First-principles data

- aluminum nitride, Sc substituting for Al adjacent to the N self-interstitial, charge 0, spin 1/2, about Cs symmetry, nucleus: Al with 4 N at 1.87 to 1.90 Å, 4.57 Å from the atom with the most spin, mean of 2 alike: HSE06 (remark: rough, as it's sensitive to the k-mesh; the isotropic part lacks core polarization) aluminum-27 A-tensor principal value closest to zero 3.98 MHz, aluminum-27 A-tensor principal value ranked second by magnitude 4.20 MHz, ²⁷Al principal hyperfine constant Aii (largest in magnitude) 5.14 MHz
- alpha-Al2O3 (R-3c), Y on Al's site next to Zr on Al's site, charge 0, spin 1/2, about C3 symmetry, nucleus: Al with 6 O at 1.82 to 1.99 Å, 2.91 Å from the atom with the most spin, mean of 3 alike: HSE06 (remark: the isotropic part lacks core polarization) aluminum-27 A-tensor principal value closest to zero 4.73 MHz, aluminum-27 A-tensor principal value ranked second by magnitude 4.90 MHz, ²⁷Al principal hyperfine constant Aii (largest in magnitude) 6.28 MHz